{"formula": "In-Ga-O in the amorphous phase (In:Ga at. ratio 1:5)", "case": "O atom (bonded to 3 Ga; 3.73 Å from the defect) at interstitial H (charge -1; as a hydroxyl; nearest metals Ga at 2.4 Å, Ga at 2.5 Å, Ga at 2.5 Å, Ga at 2.7 Å and Ga at 2.8 Å)", "xc": "LAK on r²SCAN geometries", "remark": "such values missed their lab check; a learned potential made the glass; metals trap two of the electrons, and in HSE06 such forms are almost never as stable as charge +1", "¹⁷O quadrupolar coupling constant C_Q [MHz]": 5.79}
{"formula": "amorphous oxide with a metal composition of In:Ga:Zn = 3:2:1", "case": "O atom (bonded to 1 Ga and 2 Zn; 2.79 Å from the defect) at an O vacancy (charge 0; the missing O was bonded to 2 In, 1 Ga and 1 Zn; nearest metals Ga at 1.5 Å, In at 2.1 Å, In at 2.6 Å, Zn at 2.9 Å and Zn at 3.0 Å)", "xc": "r2SCAN meta-GGA", "remark": "such values missed their lab check; a learned potential made the glass", "¹⁷O quadrupolar coupling constant C_Q [MHz]": -3.05, "quadrupole asymmetry parameter η": 0.54}
{"formula": "In-Zn-O in the amorphous phase (In:Zn at. ratio 2:1)", "case": "O atom (bonded to 3 In; 3.65 Å from the defect) at an O vacancy holding one H (charge -1; as H on metal; the missing O was bonded to 3 In and 1 Zn; nearest metals In at 1.9 Å, In at 2.1 Å, In at 2.6 Å, Zn at 2.7 Å and In at 2.9 Å)", "xc": "r2SCAN meta-GGA", "remark": "such values missed their lab check; a learned potential made the glass; it may ionize in a larger cell; metals trap two of the electrons, and in HSE06 such forms are almost never as stable as charge +1", "¹⁷O quadrupolar coupling constant C_Q [MHz]": 4.68, "quadrupole asymmetry parameter η": 0.27}
{"formula": "amorphous In-Zn oxide (In:Zn = 1:3)", "case": "O atom (bonded to 1 In and 3 Zn; 3.24 Å from the defect) at an O vacancy (charge 0; the missing O was bonded to 4 Zn; nearest metals Zn at 1.6 Å, Zn at 1.8 Å, Zn at 1.9 Å, Zn at 2.1 Å and Zn at 3.5 Å)", "xc": "HSE06 on r²SCAN geometries", "remark": "such values missed their lab check; a learned potential made the glass", "¹⁷O quadrupolar coupling constant C_Q [MHz]": 2.70}
{"formula": "low-density amorphous structure of InGaZnO4 at 4.75 grams per cubic centimetre", "case": "O atom (bonded to 1 In, 1 Ga and 1 Zn; to 2 In, 1 Ga and 1 Zn without the defect; 2.19 Å from the defect) at an O vacancy (charge +2; the missing O was bonded to 1 In, 1 Ga and 2 Zn; nearest metals Zn at 1.9 Å, Ga at 2.2 Å, In at 2.6 Å, Zn at 2.7 Å and Zn at 3.0 Å)", "xc": "HSE06 on r²SCAN geometries", "remark": "such values missed their lab check; a learned potential made the glass; includes a lasting rearrangement of the glass", "¹⁷O quadrupolar coupling constant C_Q [MHz]": 6.37}
{"formula": "amorphous In-Ga-Zn oxide (In:Ga:Zn = 1:3:2)", "case": "O atom (bonded to 1 In, 1 Ga and 2 Zn; 3.89 Å from the defect) at interstitial H (charge +1; as a hydroxyl; nearest metals Zn at 2.5 Å, Zn at 2.5 Å, In at 2.6 Å, In at 2.7 Å and In at 2.8 Å)", "xc": "HSE06 on r²SCAN geometries", "remark": "such values missed their lab check; a learned potential made the glass", "¹⁷O quadrupolar coupling constant C_Q [MHz]": 4.36}
{"formula": "In-Ga-O in the amorphous phase (In:Ga at. ratio 3:1)", "case": "O atom (neighbours Ga at 1.98 Å (which has 4 O), Ga at 2.08 Å (5 O), In at 2.24 Å (5 O), In at 2.29 Å (5 O); 2.19 Å from the defect) at an O vacancy (charge +2; the missing O was bonded to 2 In and 1 Ga; nearest metals In at 2.3 Å, Ga at 2.3 Å, In at 2.4 Å, Ga at 3.2 Å and In at 3.4 Å)", "xc": "HSE06 on r²SCAN geometries", "remark": "such values missed their lab check; a learned potential made the glass; includes a lasting rearrangement of the glass", "¹⁷O quadrupolar coupling constant C_Q [MHz]": -2.43, "quadrupole asymmetry parameter η": 0.75}
{"formula": "amorphous oxide with a metal composition of In:Ga:Zn = 2:1:2", "case": "O atom (bonded to 3 In and 1 Zn; 3.69 Å from the defect) at interstitial H (charge +1; as a hydroxyl; nearest metals In at 2.6 Å, In at 2.7 Å, Ga at 2.7 Å, In at 2.8 Å and In at 3.0 Å)", "xc": "r2SCAN meta-GGA", "remark": "such values missed their lab check; a learned potential made the glass", "¹⁷O quadrupolar coupling constant C_Q [MHz]": -3.45, "quadrupole asymmetry parameter η": 0.60}
{"formula": "In-Ga-O in the amorphous phase (In:Ga at. ratio 1:1)", "case": "O atom (bonded to 1 In and 3 Ga; 2.65 Å from the defect) at an O vacancy holding one H (charge -1; as H on metal; the missing O was bonded to 3 In and 1 Ga; nearest metals Ga at 1.9 Å, In at 2.4 Å, In at 2.6 Å, In at 2.7 Å and In at 3.1 Å)", "xc": "LAK on r²SCAN geometries", "remark": "such values missed their lab check; a learned potential made the glass; it may ionize in a larger cell; metals trap two of the electrons, and in HSE06 such forms are almost never as stable as charge +1; includes a lasting rearrangement of the glass", "¹⁷O quadrupolar coupling constant C_Q [MHz]": -1.53}
{"formula": "Ga-Zn-O in the amorphous phase (Ga:Zn at. ratio 1:1)", "case": "O atom (bonded to 1 Ga and 2 Zn at 1.80 to 1.95 Å) (the highest in coupling of 3 such), defect-free, quenched sample 6", "xc": "r²SCAN with semicore states", "remark": "such values missed their lab check; a learned potential made the glass", "¹⁷O quadrupolar coupling constant C_Q [MHz]": 4.83}
{"formula": "Ga-Zn-O in the amorphous phase (Ga:Zn at. ratio 1:2)", "case": "O atom (bonded to 1 Ga and 3 Zn; 2.88 Å from the defect) at an O vacancy (charge +2; the missing O was bonded to 1 Ga and 3 Zn; nearest metals Zn at 2.5 Å, Zn at 2.7 Å, Zn at 2.8 Å, Zn at 2.9 Å and Ga at 3.0 Å)", "xc": "HSE06 on r²SCAN geometries", "remark": "such values missed their lab check; a learned potential made the glass; includes a lasting rearrangement of the glass", "¹⁷O quadrupolar coupling constant C_Q [MHz]": 3.61}
{"formula": "In-Zn-O in the amorphous phase (In:Zn at. ratio 1:5)", "case": "O atom (bonded to 4 Zn; 3.41 Å from the defect) at interstitial H (charge +1; as a hydroxyl; nearest metals Zn at 2.4 Å, Zn at 2.4 Å, Zn at 2.6 Å, Zn at 2.6 Å and In at 2.7 Å)", "xc": "LAK on r²SCAN geometries", "remark": "such values missed their lab check; a learned potential made the glass; the sign means little, as η is near 1", "¹⁷O quadrupolar coupling constant C_Q [MHz]": 1.56}
{"formula": "amorphous oxide with a metal composition of In:Ga:Zn = 3:1:2", "case": "O atom (bonded to 4 In; 3.95 Å from the defect) at interstitial H (charge -1; as H on metal; nearest metals Zn at 1.7 Å, In at 1.8 Å, In at 2.8 Å, In at 2.8 Å and Ga at 3.4 Å)", "xc": "LAK on r²SCAN geometries", "remark": "such values missed their lab check; a learned potential made the glass; usually not the lowest form at this charge", "¹⁷O quadrupolar coupling constant C_Q [MHz]": 3.28}
{"formula": "In-Ga-O in the amorphous phase (In:Ga at. ratio 2:1)", "case": "O atom (bonded to 3 In; 3.59 Å from the defect) at interstitial H (charge -1; as a hydroxyl; nearest metals In at 2.4 Å, In at 2.5 Å, In at 2.5 Å, In at 2.6 Å and Ga at 3.0 Å)", "xc": "LAK on r²SCAN geometries", "remark": "such values missed their lab check; a learned potential made the glass; metals trap two of the electrons, and in HSE06 such forms are almost never as stable as charge +1; includes a lasting rearrangement of the glass; the sign means little, as η is near 1", "¹⁷O quadrupolar coupling constant C_Q [MHz]": -2.23}
{"formula": "amorphous oxide with a metal composition of In:Ga:Zn = 10:1:1", "case": "O atom (neighbours In at 2.01 Å (which has 5 O), In at 2.08 Å (6 O); 3.85 Å from the defect) at an O vacancy (charge +2; the missing O was bonded to 2 In and 1 Ga; nearest metals Ga at 1.3 Å, In at 2.4 Å, In at 2.5 Å, Zn at 2.9 Å and In at 3.3 Å)", "xc": "r2SCAN meta-GGA", "remark": "such values missed their lab check; a learned potential made the glass; includes a lasting rearrangement of the glass", "¹⁷O quadrupolar coupling constant C_Q [MHz]": -5.32, "quadrupole asymmetry parameter η": 0.84}
{"formula": "amorphous In-Ga-Zn oxide (In:Ga:Zn = 5:1:6)", "case": "O atom (bonded to 1 In and 3 Zn; 3.56 Å from the defect) (the higher in coupling of 2 such) at interstitial H (charge -1; as a hydroxyl; nearest metals Zn at 2.3 Å, Zn at 2.6 Å, In at 2.7 Å, In at 2.9 Å and In at 2.9 Å)", "xc": "HSE06 on r²SCAN geometries", "remark": "such values missed their lab check; a learned potential made the glass; it may ionize in a larger cell; metals trap two of the electrons, and in HSE06 such forms are almost never as stable as charge +1; includes a lasting rearrangement of the glass", "¹⁷O quadrupolar coupling constant C_Q [MHz]": -1.60}
{"formula": "In-Zn-O in the amorphous phase (In:Zn at. ratio 5:1)", "case": "O atom (bonded to 4 In at 2.08 to 2.23 Å), defect-free, quenched sample 4", "xc": "LAK on r²SCAN geometries", "remark": "such values missed their lab check; a learned potential made the glass", "¹⁷O quadrupolar coupling constant C_Q [MHz]": 2.63}
{"formula": "Ga-Zn-O in the amorphous phase (Ga:Zn at. ratio 5:1)", "case": "O atom (bonded to 3 Ga; 2.84 Å from the defect) at interstitial H (charge +1; as a hydroxyl; nearest metals Ga at 2.3 Å, Ga at 2.4 Å, Ga at 2.5 Å, Ga at 2.6 Å and Ga at 3.4 Å)", "xc": "r2SCAN meta-GGA", "remark": "such values missed their lab check; a learned potential made the glass; includes a lasting rearrangement of the glass", "¹⁷O quadrupolar coupling constant C_Q [MHz]": 5.90, "quadrupole asymmetry parameter η": 0.35}
{"formula": "amorphous-phase Ga2O3", "case": "O atom (bonded to 3 Ga at 1.85 to 2.02 Å), defect-free, quenched sample 5", "xc": "r²SCAN with semicore states", "remark": "such values missed their lab check; a learned potential made the glass", "¹⁷O quadrupolar coupling constant C_Q [MHz]": 6.07}
{"formula": "In-Ga-O in the amorphous phase (In:Ga at. ratio 1:2)", "case": "O atom (bonded to 1 In and 2 Ga; 2.64 Å from the defect) at an O vacancy holding two H (charge +2; as one H on metal and a hydroxyl; the missing O was bonded to 2 In and 1 Ga; nearest metals Ga at 1.9 Å, In at 2.7 Å, Ga at 3.0 Å, Ga at 3.2 Å and In at 3.4 Å)", "xc": "HSE06 on r²SCAN geometries", "remark": "such values missed their lab check; a learned potential made the glass", "¹⁷O quadrupolar coupling constant C_Q [MHz]": 5.85}
{"formula": "amorphous oxide with a metal composition of In:Ga:Zn = 5:1:3", "case": "O atom (bonded to 2 In and 2 Zn; 3.54 Å from the defect) at an O vacancy holding two H (charge +2; as one H on metal and a hydroxyl; the missing O was bonded to 2 In, 1 Ga and 1 Zn; nearest metals In at 2.2 Å, Zn at 2.2 Å, In at 2.3 Å, Ga at 2.3 Å and In at 3.4 Å)", "xc": "HSE06 on r²SCAN geometries", "remark": "such values missed their lab check; a learned potential made the glass", "¹⁷O quadrupolar coupling constant C_Q [MHz]": -2.70}
{"formula": "amorphous oxide with a metal composition of In:Ga:Zn = 1:3:6", "case": "O atom (bonded to 2 In and 1 Zn; to 2 In, 1 Ga and 1 Zn without the defect; 2.80 Å from the defect) at an O vacancy (charge +2; the missing O was bonded to 3 In and 1 Zn; nearest metals Zn at 2.4 Å, In at 2.4 Å, In at 2.5 Å, In at 2.7 Å and In at 2.9 Å)", "xc": "r2SCAN meta-GGA", "remark": "such values missed their lab check; a learned potential made the glass; includes a lasting rearrangement of the glass", "¹⁷O quadrupolar coupling constant C_Q [MHz]": 3.64, "quadrupole asymmetry parameter η": 0.06}
{"formula": "amorphous In-Ga-Zn oxide (In:Ga:Zn = 2:3:1)", "case": "O atom (bonded to 2 In and 1 Ga; 3.11 Å from the defect) at interstitial H (charge -1; as H on metal; nearest metals Zn at 1.7 Å, Zn at 2.0 Å, In at 2.4 Å, In at 2.8 Å and Ga at 3.6 Å)", "xc": "LAK on r²SCAN geometries", "remark": "such values missed their lab check; a learned potential made the glass; usually not the lowest form at this charge; includes a lasting rearrangement of the glass", "¹⁷O quadrupolar coupling constant C_Q [MHz]": 5.32}
{"formula": "amorphous oxide with a metal composition of In:Ga:Zn = 3:1:1", "case": "O atom (bonded to 1 In, 1 Ga and 2 Zn at 1.85 to 2.24 Å), defect-free, quenched sample 5", "xc": "LAK on r²SCAN geometries", "remark": "such values missed their lab check; a learned potential made the glass", "¹⁷O quadrupolar coupling constant C_Q [MHz]": -2.46}